Simulation summary

Compound & Symmetry & System & Method & EA [eV] \\
\hline
barium gold antimonide Ba$_2$AuSb & - & (110)-oriented slab, approximately 12 Å thick, indexed in the ordered unit cell, with P on the outermost Sb sites & r2SCAN & 2.16 \\
Ga$_2$CaSiN$_4$ (1 0 0) surface & I-42m & thickness t = 7.4 Å & PBEsol & 5.18 \\
post-perovskite calcium stannate (1 1 0) surface & - & thickness t = 12.0 Å & PBEsol & 4.02 \\
Pb2SeTe & P4/nmm & (001) surface, 12.6 Å film & HSE06 & 3.60 \\
silver manganese chromium sulfide Ag$_2$MnCr$_2$S$_6$ & C2/m & (1 1 0) surface plane, thickness t = 10.1 Å & HLE16 & 6.42 \\
Si$_2$CSn (1 0 0) surface & Fmm2 & thickness t = 16.5 Å & LDA & 4.30 \\
NaBa2O6I & Fm-3m & (110) surface, 11.7 Å film & PBEsol & 3.51 \\
barium calcium sulfide Ba$_2$CaS$_3$ & Immm & (1 0 0) surface plane, thickness t = 6.4 Å & TASK & 0.80 \\
Ag2CuSnSe4 & I-4 & (100) surface, 11.7 Å film & r2SCAN & 5.21 \\
arsenopyrite-type rhodium diphosphide (1 0 0) surface & - & thickness t = 10.6 Å & rSCAN & 5.32 \\
Bi$_2$La$_4$AsN$_2$ (0 1 0) surface & C2/m & thickness t = 8.3 Å & BEEF-vdW & 3.09 \\
α-cristobalite GeO2 & P41212 & (100) surface, 10.0 Å film & r2SCAN+rVV10 & 4.65 \\